We ran r²SCAN on CaAg2Zn9 [I41/amd] and found that its bulk modulus is 85 GPa.
We ran r²SCAN on monoclinic BaZnGaF7 [P2_1/c] and found that its bulk modulus is 67 GPa.
We ran r²SCAN+rVV10 on monoclinic Fe(SCN)2 [C2/m] and found that its bulk modulus is 26 GPa.
When orthorhombic ScPdSi [Pnma] is calculated with r²SCAN+rVV10, the bulk modulus is 138 GPa.
When tetragonal Nb5GaSi2 [I4/mcm] is calculated with r²SCAN, the bulk modulus is 194 GPa.
When monoclinic YRh16Pt7 [Cm] is calculated with r²SCAN, the bulk modulus is 254 GPa.
We ran PBEsol on orthorhombic Zr3AlN [Cmcm] and found that its bulk modulus is 143 GPa.
When Y3Bi2Se [P-3m1] is calculated with r²SCAN+rVV10, the bulk modulus is 67 GPa.
We ran r²SCAN on orthorhombic Sc12Ni5Al [Immm] and found that its bulk modulus is 80 GPa.
We ran r²SCAN+rVV10 on tetragonal Ba2AgO2Br2 [I4/mmm] and found that its bulk modulus is 55 GPa.
When tetragonal MgZr3N4 [I4/mmm] is calculated with PBEsol, the bulk modulus is 243 GPa.
When tetragonal Ti5ZnSb2 [I4/mcm] is calculated with r²SCAN, the bulk modulus is 126 GPa.
When cubic In3Ga5O12 [Ia-3d] is calculated with r²SCAN, the bulk modulus is 169 GPa.
When monoclinic V3Si2O8 [P2_1/c] is calculated with r²SCAN, the bulk modulus is 138 GPa.
We ran r²SCAN on tetragonal LiAcN [P4/nmm] and found that its bulk modulus is 49 GPa.
When orthorhombic NiZrTe2 [Cmce] is calculated with r²SCAN+rVV10, the bulk modulus is 37 GPa.
When hexagonal ScWSi [P-62m] is calculated with r²SCAN, the bulk modulus is 156 GPa.
We ran r²SCAN+rVV10 on LiGe2N3 [Cmc21] and found that its bulk modulus is 138 GPa.
When orthorhombic LiSc2O3 [Cmmm] is calculated with r²SCAN+rVV10, the bulk modulus is 179 GPa.
When orthorhombic SrTa2Sb2O9 [Fmm2] is calculated with r²SCAN, the bulk modulus is 93 GPa.
We ran r²SCAN on hexagonal Mg7Sn [P-6m2] and found that its bulk modulus is 43 GPa.
We ran r²SCAN on hexagonal Zr3Al3C5 [P6_3/mmc] and found that its bulk modulus is 206 GPa. When it is measured, the bulk modulus is 202 GPa (ceramic).
We ran PBEsol on cubic HfNi4Au [F-43m] and found that its bulk modulus is 216 GPa.
We ran r²SCAN on triclinic CuC32N8F16 [P-1] and found that its bulk modulus is 7 GPa.
We ran r²SCAN on hexagonal Ru7B3 [P6_3mc] and found that its bulk modulus is 313 GPa.
When orthorhombic Zn2VO4 [Imma] is calculated with r²SCAN, the bulk modulus is 182 GPa.
When VCrGeC [P-3m1] is calculated with PBEsol, the bulk modulus is 210 GPa.
We ran r²SCAN+rVV10 on PSBr [P21/c] and found that its bulk modulus is 12 GPa.
When orthorhombic Pt15IrSe16 [Fmmm] is calculated with r²SCAN, the bulk modulus is 117 GPa.
We ran r²SCAN on hexagonal La3Pt5 [P-62m] and found that its bulk modulus is 116 GPa.
We ran r²SCAN+rVV10 on GaAsTe2 [R-3m] and found that its bulk modulus is 49 GPa.
When orthorhombic NaPb3Cl7 [Cmcm] is calculated with r²SCAN+rVV10, the bulk modulus is 32 GPa.